{"compound": "silicon", "system": "nearest-neighbor Clᵢ–S(Si) pair, charge 0, spin 1/2, about Cs symmetry, nucleus: S with 2 Si at 2.18 Å, part of the defect, 3.28 Å from the atom with the most spin", "method": "DD-PBE0 on HSE06 geometries", "remark": "the isotropic part lacks core polarization", "A_iso(³³S) [MHz]": 21.4, "b(³³S) [A∥ = a + 2b] [MHz]": 1.02}